Computed values

Crystal	Symmetry	System	Method	Lowest direct HSE06+G0W0 bandgap [eV]	Excess of the smallest direct quasiparticle bandgap over the fundamental one in one-shot GW from HSE06 [eV]
Tl3GaTe4	I-42m	start: HSE06	G0W0 from HSE06	1.13	0.54
LaTaO4	I41/a	start: HSE06	G0W0 from HSE06	7.47	0.01
trigonal ordered In0.5Ga0.5Sb0.5As0.5	P3m1	start: HSE06	G0W0 from HSE06	0.57	0.00
MgCd4O5	I4/mmm	start: HSE06	G0W0 from HSE06	2.98	1.27
monoclinic Rh4Ir2In3SbS4	P2	start: HSE06	G0W0 from HSE06	0.66	0.30